Calculated properties

When Ga7AlSb8 (R3m) is calculated with r²SCAN, the electron band mass is 0.03 m_0.
When monoclinic BiCd3ClI2 (Pm) is calculated with HSE12s, the electron band mass is 0.12 m_0.